Formula & Case & Method & Remark & Result \\
\hline
hydrated F⁻ cleaving the Si-Si bond of SiF$_{3}$-SiF$_{3}$, a cluster model of silicon & plus 3 explicit H2O, etchant conc. 1 M, proceeding associatively & ωB97M-V/SMD//B3LYP-D4 & this method missed its lab check; in ωB97M-V/SMD it lies below a neighboring minimum, so is no barrier from that side & Gibbs energy of the fourth transition state relative to the separated reactants (H transfer, 25 °C) -56.9 kJ/mol; Gibbs energy of the fifth transition state relative to the separated reactants (Si-O forms and 2 H transfers, 25 °C) -54.2 kJ/mol \\
H$_{2}$O$_{2}$-induced Zr–N bond breaking without O–O dissociation at an oxidized zirconium nitride surface in water (cluster model: Zr(OH)$_{3}$-NHZr(OH)$_{3}$) & 1 M etchant, 3 more waters treated explicitly, bond from the metal to the incoming group forms first & LC-ωPBE-D3(BJ)/SMD//B3LYP-D4 & this method missed its lab check; includes the metal's uptake of water; the metal may hold too few waters; forms with a further bridge, which can be much lower, were left out & Gibbs energy of the fourth transition state relative to the separated reactants (Zr-N breaks and H transfer, 25 °C) -108.6 kJ/mol; Gibbs energy of the product complex relative to the separated reactants (25 °C) -215.9 kJ/mol \\
reaction of HF with Zr(OH)$_{3}$–OZr(OH)$_{3}$ (model compound for ZrO$_{2}$) that cleaves the Zr–O linkage in aqueous solution & 1 M etchant, 6 more waters treated explicitly, bond from the metal to the incoming group forms first & ωB97M-V/C-PCM//B3LYP-D4 & this method missed its lab check; the vibrations don't confirm a saddle; includes the metal's uptake of water; the metal may hold too few waters; forms with a further bridge, which can be much lower, were left out & Gibbs energy of the fourth transition state relative to the separated reactants (Zr-O breaks, 25 °C) -126.4 kJ/mol \\
hydrolytic Ge–N bond cleavage with H$_{3}$O⁺ in acidic aqueous solution (oxidised germanium nitride surface modelled as a GeF$_{3}$-NH$_{2}$ cluster) & plus 3 explicit H2O, etchant conc. 1 M, proceeding associatively & PBE0-D3(BJ)/SMD//B3LYP-D4 & this method missed its lab check & Gibbs energy of the fourth transition state relative to the separated reactants (Ge-N breaks and 2 H transfers, 25 °C) 39.4 kJ/mol; Gibbs energy of the product complex relative to the separated reactants (25 °C) -54.4 kJ/mol \\
borosilicate glass B-O scission by HF (aqueous, cluster model B(OH)$_{2}$-OSi(OH)$_{3}$) & 1 explicit waters beyond the reactants, c(etchant) = 1 mol/L, associative & DLPNO-CCSD(T)/CBS//B3LYP-D4 plus ωB97M-V/SMD solvation & this method missed its lab check; in ωB97M-V/SMD it lies below a neighboring minimum, so is no barrier from that side & Gibbs energy of the fourth transition state relative to the separated reactants (B-O breaks, 25 °C) 43.2 kJ/mol \\
the aqueous cleavage of the Si-N bond of Si(NH2)3-N(SiH3)2 (a cluster model of silicon nitride) by water (helped by H2SO4) & 3 further explicit waters, etchant at 1 mol/L, its parts already together, associative path & ωB97M-V/C-PCM//B3LYP-D4 & this method missed its lab check & Gibbs energy of the fourth transition state relative to the separated reactants (Si-N breaks, 25 °C) -39.6 kJ/mol \\
Si-N cleavage by F⁻(aq) + NH$_{4}$⁺(aq) in Si(NH$_{2}$)F$_{2}$-N(SiH$_{3}$)$_{2}$ (SiN cluster model) & explicit solvation by 3 extra waters, 1 molar etchant in preassociated form, associative channel & LC-ωPBE-D3(BJ)/SMD//B3LYP-D4 & this method missed its lab check & Gibbs energy of the fourth transition state relative to the separated reactants (H transfer, 25 °C) -25.1 kJ/mol; Gibbs energy of the fourth intermediate relative to the separated reactants (adduct, 25 °C) -24.8 kJ/mol; Gibbs energy of the fifth transition state relative to the separated reactants (Si-N breaks, 25 °C) -8.5 kJ/mol; Gibbs energy of the product complex relative to the separated reactants (25 °C) -65.2 kJ/mol \\
Si–O scission in SiF$_{3}$–OAl(OH)$_{3}$⁻ by H$_{3}$PO$_{4}$ in aqueous solution (cluster model for Al-bearing silicate) & plus 3 explicit H2O, etchant conc. 1 M, proceeding associatively & PBE0-D3(BJ)/SMD//B3LYP-D4 & this method missed its lab check; includes the metal's uptake of water; the metal may hold too few waters; forms with a further bridge, which can be much lower, were left out & Gibbs energy of the fourth transition state relative to the separated reactants (H transfer, 25 °C) -0.9 kJ/mol; Gibbs energy of the fourth intermediate relative to the separated reactants (adduct, 25 °C) -1.8 kJ/mol; Gibbs energy of the fifth transition state relative to the separated reactants (Si-O breaks, 25 °C) 28.6 kJ/mol; Gibbs energy of the product complex relative to the separated reactants (25 °C) -7.9 kJ/mol \\
HF- and H$_{3}$O⁺-induced rupture of the Si-O linkage in the Si(C$_{6}$H$_{5}$)(OH)$_{2}$-OSiH$_{3}$ cluster (a model of a low-k film or a silane monolayer) in aqueous solution & explicit solvation by 3 extra waters, 1 molar etchant in preassociated form, associative channel & LC-ωPBE-D3(BJ)/SMD//B3LYP-D4 & this method missed its lab check; in ωB97M-V/SMD it lies below a neighboring minimum, so is no barrier from that side & Gibbs energy of the fourth transition state relative to the separated reactants (Si-O breaks, 25 °C) 42.8 kJ/mol \\
the aqueous cleavage of the Zr-O bond of ZrF3-OZr(OH)3 (a cluster model of ZrO2) by H3PO4 & 3 further explicit waters, etchant at 1 mol/L, a path on which the metal first binds the new group & r2SCAN-D4/SMD//B3LYP-D4 & this method missed its lab check; includes the metal's uptake of water; the metal may hold too few waters; forms with a further bridge, which can be much lower, were left out & Gibbs energy of the fourth transition state relative to the separated reactants (Zr-O breaks, 25 °C) -92.4 kJ/mol; Gibbs energy of the product complex relative to the separated reactants (25 °C) -102.6 kJ/mol \\
wet-etch step in which aqueous NH$_{2}$O⁻ breaks the SiH$_{2}$-Si bond on a Si(100)-like edge of the H-capped Si10 cage & plus 3 explicit H2O, etchant conc. 1 M, proceeding associatively & ωB97M-V/SMD//B3LYP-D4 & this method missed its lab check & Gibbs energy of the fourth transition state relative to the separated reactants (H transfer, 25 °C) 49.9 kJ/mol; Gibbs energy of the product complex relative to the separated reactants (25 °C) -51.9 kJ/mol \\
aqueous V-O scission with HF$_{2}$⁻ as the etching species (VO(OH)$_{2}$-OVO(OH)$_{2}$ cluster for V$_{2}$O$_{5}$) & 1 M etchant, 3 more waters treated explicitly, bond from the metal to the incoming group forms first & r2SCAN-D4/SMD//B3LYP-D4 & this method missed its lab check; includes the metal's uptake of water; the metal may hold too few waters; forms with a further bridge, which can be much lower, were left out & Gibbs energy of the fourth transition state relative to the separated reactants (V-O breaks, 25 °C) 2.8 kJ/mol; Gibbs energy of the product complex relative to the separated reactants (25 °C) -17.3 kJ/mol \\